Computed values

We ran HISS on a Si dangling bond (backed by three Si, a centre of the Pb family) near the interface of SiO2 on a Si(001) substrate (model #3) (0.9 Å into the Si from interface 1, total charge +1, reaction: Si-F → bare Si + F in a nearby bond) (remark: one path at one site in one model; more than one step, with one saddle converged; not checked against measurements) and found that its E_‡ relative to the neutral passivated site and a separate hole at the Si VBM is 3.29 eV.